When the initial uptake of bis(ethylcyclopentadienyl)ruthenium after the inhibitor acetylacetone (enol) (100 Pa; a full layer wherever it stays) on bare Ru(0001) versus methylated amorphous SiO2 (a model of SiOCH), with 2.8 Si-CH3 and 1.4 OH per nm² (precursor at 10 Pa) is calculated with transition-state theory on optB88-vdW//r2SCAN+rVV10 (no better than guessing on published processes) (remark: r2SCAN+rVV10 missed its lab check on sticking probabilities; first steps on ideal surfaces, not a film's selectivity; one patch of a glass that a learned potential made; the slab may have a lower form; this approach missed its lab check on selectivity; uptake on Ru(0001) is rough; uptake on SiOCH may be too high), the log10(R_Ru(0001)/R_SiOCH) for uptake at 250 °C is 11.4 and the log10(R_Ru(0001)/R_SiOCH) for uptake at 350 °C is 8.7.